GdBi2O4Cl [P4/mmm, No. 123], T/K = 600
functional: r²SCAN
cubic forces at classical thermal displacements percent of harmonic: 21
four phonon percent of heat carrying phonons scattering: 15
tunnelling percent of conductivity: 11

Sr2ZnO3 [Pnma], at 600 K
functional: r²SCAN
cubic forces at classical thermal displacements percent of harmonic: 29
four phonon percent of heat carrying phonons scattering: 11
tunnelling percent of conductivity: 23

TlSr2NbO6 [P2_1/c, No. 14], T/K = 300
functional: r²SCAN
cubic forces at classical thermal displacements percent of harmonic: 16
four phonon percent of heat carrying phonons scattering: 9
tunnelling percent of conductivity: 19

K2CoO2 [P21/c], at 300 K
functional: r2SCAN+U
cubic forces at classical thermal displacements percent of harmonic: 25
four phonon percent of heat carrying phonons scattering: 19
tunnelling percent of conductivity: 23

Cu2MnInS4 [I-42m, No. 121], T/K = 300
functional: r²SCAN
cubic forces at classical thermal displacements percent of harmonic: 23
four phonon percent of heat carrying phonons scattering: 21
tunnelling percent of conductivity: 1

CdAlIO6 [P-31c, No. 163], T/K = 300
functional: r²SCAN
cubic forces at classical thermal displacements percent of harmonic: 12
four phonon percent of heat carrying phonons scattering: 6
tunnelling percent of conductivity: 3

GaAlF6 [R-3, No. 148], T/K = 300
functional: r²SCAN
cubic forces at classical thermal displacements percent of harmonic: 16
four phonon percent of heat carrying phonons scattering: 6
tunnelling percent of conductivity: 3

CaMn2O4 [Pbcm], at 300 K
functional: r2SCAN+U
cubic forces at classical thermal displacements percent of harmonic: 15
four phonon percent of heat carrying phonons scattering: 11
tunnelling percent of conductivity: 9